With PBEsol (partly with r2SCAN force constants) + T-matrix and Boltzmann transport, we obtain for Bi replacing Al in aluminum nitride (q = +2, defect density 1×10²⁰ cm⁻³, without phonon-carrier scattering, orientational average) (remark: the same calculation in r2SCAN missed its lab check on dopants that give free carriers; the defect's scattering is probably a little low; from a small supercell, whose images affect the defect strongly) a lattice thermal conductivity at 300 K (with only the defect's force-constant change) of 198 W/(m K).
Calculations on Er on In's site in zinc-blende InP (space group F-43m) (neutral) with PBEsol (partly with r2SCAN force constants) + T-matrix and Boltzmann transport (remark: the same calculation in r2SCAN missed its lab check) yield a lattice thermal conductivity at 300 K (1e17 defects/cm³) of 50.8 W/(m K), a lattice thermal conductivity at 300 K (1e18 defects/cm³) of 48.0 W/(m K), a lattice thermal conductivity at 300 K (1e19 defects/cm³) of 36.2 W/(m K), a lattice thermal conductivity at 300 K (1e20 defects/cm³) of 20.4 W/(m K) and a lattice thermal conductivity at 300 K (1e21 defects/cm³) of 9.25 W/(m K).